Computed values

wurtzite AlN [P63mc], Ge on Al's site next to interstitial H, charge +1, spin 1/2, about Cs symmetry, nucleus: Al with 4 N at 1.88 to 1.96 Å and 1 H at 1.99 Å, 1.99 Å from the atom with the most spin, mean of 2 alike by PBEsol on HSE06 geometries (remark: this charge is never the stable one; the isotropic part lacks core polarization) -> isotropic ²⁷Al HFCC -1.42 MHz, axial part b of the aluminum-27 hyperfine interaction (A∥ = A<sub>iso</sub> + 2b) 1.45 MHz